Calculated properties

When AgHgF3 in R3c is calculated with r²SCAN, the compression modulus is 60 GPa. When Fe2GeO5 in No. 2 is calculated with r2SCAN+U, the largest atomic magnetic moment is 4.00 μB, the magnetisation μ0M is 0.00 T and the magnetic energy difference ΔE = E_other − EFM (lowest-energy other order) is -48 meV per magnetic atom. We ran r2SCAN with spin-orbit coupling in second variation on LaMnSbO6 in No. 149 and found that its orbital magnetic moment of the most magnetic atom (r2SCAN) is -0.018 μB. When the (130) surface of Sr2MgP2 in No. 36 is calculated with r2SCAN+rVV10, the E_vac − E_VBM is 3.4 eV. We ran r2SCAN+DMFT at 600 K with a fixed double counting, paramagnetic on V5C2 in No. 15 and found that its band gap of the paramagnetic state from DMFT is 0.0 eV, its DMFT mass renormalization is 1.21, its Sommerfeld coefficient γ per formula unit from DMFT is 7.4 mJ/(mol K²), its max. local √⟨m_z²⟩ (DMFT) is 1.79 μB and its largest dynamically screened local magnetic moment along a single axis in the paramagnetic phase (DMFT) is 0.11 μB. We ran r²SCAN on the (110) surface of SrAg2GeS4 in No. 40 and found that its surface energy is 0.4 J m-2. When the (112) surface of Sr3AlO4F in No. 140 is calculated with r²SCAN, the surface energy is 1.0 J m-2. When the (11-26) surface of Li2BaGa2Ge2 in R-3m is calculated with r²SCAN, the surface energy is 0.7 J m-2. When Mg4Rh3Au in R-3m is calculated with r²SCAN, the formation energy per atom is -0.5 eV atom⁻¹. We ran the RPA on formation and cohesion (on r2SCAN's orbitals) on Ba2CaTeO6 in Fm-3m and found that its RPA atomization energy per atom is 4.89 eV atom⁻¹ and its formation energy E_f at the RPA level is -2.68 eV atom⁻¹. When thortveitite-type In2Ge2O7 is calculated with G0W0 from r2SCAN, before the exciton, the calculated G0W0 band gap without excitonic effects is 4.53 eV. We ran r²SCAN on MgZr3Fe8 in No. 160 and found that its G-modulus is 76 GPa and its tensile modulus is 192 GPa. When KMgCl3 in Pnma is calculated with r²SCAN, the formation energy per atom is -2.2 eV atom⁻¹. When Na6(SO4)2ClF in Fm-3m is calculated with diffusion Monte Carlo on cohesion (with LDA's fixed nodes, against r2SCAN), the change in cohesive energy on going from DFT to diffusion QMC is -0.05 eV atom⁻¹. When GdCuO2 in No. 166 is calculated with r²SCAN, the G-modulus is 33 GPa and the tensile modulus is 90 GPa. When Ni(NO3)2·2H2O in No. 14 is calculated with r2SCAN+U+rVV10, the calculated bandgap energy is 3.6 eV.